Computed values

At the DFT (r2SCAN) level, MnIn₂IO₈ (space group Cmmm, no. 65) shows an electron density of states mass of 0.37 m_e, an effective density of conduction states at 300 K of 5.8e+18 per cm³, a distance to the next conduction band of its spin of 0.80 eV, a hole mass of 9.5 m_e, a hole density of states mass of 8.5 m_e and an effective density of valence states at 300 K of 6.2e+20 per cm³. At the DFT (r2SCAN) level, KIrCl2F4 (space group P42/mcm) shows an electron density of states mass of 13 m_e, an effective density of conduction states at 300 K of 1.1e+21 per cm³, a distance to the next conduction band of its spin of 0.00 eV, a hole mass of 11 m_e, a hole density of states mass of 12 m_e and an effective density of valence states at 300 K of 1.1e+21 per cm³. According to r²SCAN+rVV10, Cs2YAcS4 (space group P2/m) has an electron density of states mass of 0.97 m_e, an effective density of conduction states at 300 K of 2.4e+19 per cm³, a distance to the next conduction band of 0.00 eV, a hole mass of 1.3 m_e, a hole density of states mass of 2.0 m_e and an effective density of valence states at 300 K of 7.1e+19 per cm³. According to DFT (r2SCAN), RaGdCuO2(BO3) (space group P4bm) has an electron density of states mass of 1.8 m_e, an effective density of conduction states at 300 K of 6.2e+19 per cm³, a distance to the next conduction band of its spin of 3.02 eV, a hole mass of 0.56 m_e, a hole density of states mass of 2.1 m_e and an effective density of valence states at 300 K of 7.9e+19 per cm³.